{"formula": "Ga dangling bond (backed by two As and one O) with Ge in place of the Ga near the interface of Al2O3 on cation-terminated In0.5Ga0.5As(001)", "case": "0.3 Å into In₀.₅Ga₀.₅As from its cation-terminated (001) underside, which forms interface 2 with Al₂O₃", "xc": "r2SCAN", "remark": "one site in one model; one charge is only metastable; the defect moves or rebonds away from this site; the same calculation in HSE06 missed its lab check", "Fermi level position above the In₀.₅Ga₀.₅As VBM where the stable charge state changes between +2 and +1 [eV]": -0.19, "Fermi level position above the In₀.₅Ga₀.₅As VBM where the stable charge state changes between +1 and 0 [eV]": -0.10, "Fermi level position above the In₀.₅Ga₀.₅As VBM where the stable charge state changes between 0 and -2 [eV]": 1.15, "Fermi level position above the In₀.₅Ga₀.₅As VBM where the stable charge state changes between -1 and -2 [eV]": 0.71}
{"formula": "near-interface H interstitial at coherently strained In₀.₅Ga₀.₅As on InP(001)", "case": "depth 3.1 Å in In₀.₅Ga₀.₅As from interface 1, As-bonded (1) at charge +1, Ga-bonded (1) at charge -1", "xc": "HISS", "remark": "one site in one model; a metastable level in HSE06; its depth differs with its charge; the same calculation in HSE06 missed its lab check", "Fermi level position above the In₀.₅Ga₀.₅As VBM where the stable charge state changes between 0 and -1 [eV]": 0.67}